| formula | symmetry | functional | E_form [eV/atom] |
|---|---|---|---|
| MnFe2Co | No. 10 | MACE-MPA-0 (machine-learned potential) | 0.0 |